Calculated properties

| formula | space group | system | method | result |
|---|---|---|---|---|
| C2Ge2Pb | Ima2, No. 46 | at the lattice parameters of Ge2SnC2 | DFT (r2SCAN) | average nearest-neighbor distance 1.957 Å; ⟨d_NN⟩ (Pb site, 3-fold coordination) 2.639 Å |
| C6HfTa6V2 | Immm, No. 71 | (010) in-plane biaxial strain of -3.6%, no out-of-plane cell relaxation | DFT (r2SCAN) | average nearest-neighbor distance 2.078 Å; shortest Hf–neighbor distance in the first coordination shell 2.164 Å; first-shell Hf bond distance (max.) 2.164 Å |